Computed values

| Formula | Symmetry | System | Theory | Remark | Result |
|---|---|---|---|---|---|
| PtNb | P4/mmm | lattice parameters set to NbRh values | DFT (PBEsol) | without LO-TO splitting | highest zone-center phonon frequency 223 cm-1 |
| Al4Ga3InSr2Ba2 | I4mm | - | DFT (PBEsol) | without LO-TO splitting | highest zone-center phonon frequency 262 cm-1 |
| AgSr2P | R-3m | - | DFT (PBEsol) | - | mean electron effective mass 0.24 m_e |
| AlB2-type ZrB2 | P6/mmm | +1% biaxial strain in the (10-10) plane, other dimensions held | MACE-MPA-0 (machine-learned potential) | - | energy relative to the unstrained cell 4.178 meV/atom; mean in-plane stress, positive in tension 6.354 GPa |